{"compound": "aqueous half-reaction [WOCl2(OH)2(H2O)]⁻ + H⁺ + e⁻ → [WCl2(OH)3(H2O)]⁻", "method": "ωB97M-V/SMD//B3LYP-D4 with no outer waters", "remark": "this method missed its lab check; the method's mean absolute error on like measurements is 0.49 V", "standard redox potential (vs. SHE) [V]": -0.61}